We ran PBEsol on BaMgCu [P4/nmm, #129] and found that its lowest optical phonon at the zone centre (negative if imaginary) is 49.71 cm⁻¹.

We ran rVV10 on C₁₀F₈N₂ [P2₁/c, #14] and found that its volume is 12.8 Å³/atom.

When Ca3Hg3As2Sb [P-62m] is calculated with WC (remark: doubtful: it includes the strain energy of another functional's geometry), the formation energy is -0.66 eV/atom.

We ran PET-OMAD-S (machine-learned potential) on RbMgAs [P4/nmm, #129] (lattice fixed to that of RbMgSb) and found that its elastic constant C11 is 34.77 GPa, its elastic constant C12 is -1.23 GPa, its elastic constant C13 is -0.26 GPa, its elastic constant C33 is -0.27 GPa and its elastic constant C44 is 8.17 GPa.